{"compound": "NiFe", "space_group": "P4/mmm, tetragonal", "method": "GGA-PBE", "magnetic moment per atom [Bohr magnetons per atom]": 1.47, "measured": "Fe0.5Ni0.5 (alloy, Fm-3m): saturation moment per atom = 1.56 μB (single crystal, 300 K, disordered, volume magnetization)"}
{"compound": "LiAgSnSb₂", "space_group": "P4̄m2, tetragonal", "method": "GGA-PBE", "average volume per atom [Å^3/atom]": 28.5}
{"compound": "MgSiAs2", "space_group": "Pna21", "method": "PET-OMat-S (machine-learned potential)", "remark": "without LO-TO splitting", "top zone-centre optical mode [cm^-1]": 391}
{"compound": "Ta7Fe6", "space_group": "R-3m", "system": "spins ferromagnetic", "method": "GGA-PBE", "cell length a [Å]": 4.939, "unit-cell parameter c [Å]": 27.08, "density [g/cm³]": 13.95, "mean nearest-neighbour distance [Å]": 2.575}
{"compound": "Hf₄CdAlC₂", "space_group": "P6̄m2, hexagonal", "method": "GGA-PBE", "formation energy [eV/atom]": -0.66}
{"compound": "Pb₄S₂SeTe", "space_group": "Cmmm, orthorhombic", "method": "PET-OMat-S (machine-learned potential)", "lowest Γ-point phonon frequency excluding acoustic modes (imaginary reported as negative) [cm^-1]": -65.91}
{"compound": "CoAgCu₃", "space_group": "Imm2, orthorhombic", "system": "-0.5% strain applied along the [010] axis", "method": "EAM (force field)", "remark": "doubtful: it relaxed to a cell whose proportions differ from the given one's by over 8%", "average volume per atom [Å^3/atom]": 13.1}
{"compound": "TiZrSi₂", "space_group": "Pmc2₁, orthorhombic", "method": "MACE-MPA-0 (machine-learned potential)", "remark": "without LO-TO splitting", "top zone-centre optical mode [cm^-1]": 388}
{"compound": "ScGa₃O₆", "space_group": "R3, rhombohedral", "system": "+1.5% strain applied along the [112̄0] axis", "method": "MACE-MPA-0 (machine-learned potential)", "elastic strain energy [meV atom⁻¹]": 1.582, "uniaxial normal stress (compression negative) [GPa]": 3.244}
{"compound": "NbTiSi₂", "space_group": "Cmmm, orthorhombic", "method": "BLYP", "calculated E_gap [eV]": 0.00}
{"compound": "TaHfC", "space_group": "P3m1, trigonal", "method": "revTPSS", "average volume per atom [Å^3/atom]": 14.7}
{"compound": "VSSe", "system": "two-dimensional structure, at the lattice parameters of MoSSe", "method": "GGA-PBEsol", "maximum spin magnetic moment on a single atom [Bohr magnetons]": 0.708}
{"compound": "CrGaO₃", "space_group": "R32, rhombohedral", "system": "+2.25% biaxial (0001) strain at constant perpendicular cell length", "method": "GGA-PBEsol", "maximum spin magnetic moment on a single atom [Bohr magnetons]": 2.679, "elastic strain energy [meV atom⁻¹]": 15.12, "mean in-plane normal stress in the tension-positive convention [GPa]": 11.17}
{"compound": "MgHgO₁₀", "space_group": "C2/m, monoclinic", "method": "GGA-PBEsol", "average volume per atom [Å^3/atom]": 11.2}
{"compound": "Zr₃HfO₈", "space_group": "P4̄m2, tetragonal", "system": "(001) biaxial strain, ε = +1%", "method": "GGA-PBE", "calculated E_gap [eV]": 3.94}
{"compound": "Mn₃Co₃Si₂", "space_group": "P4̄m2, tetragonal", "method": "LDA", "density of states within about 0.2 eV of the Fermi energy [states/eV per atom]": 1.013, "near-E_F spin polarization [%]": -32.00, "maximum spin magnetic moment on a single atom [Bohr magnetons]": 2.517}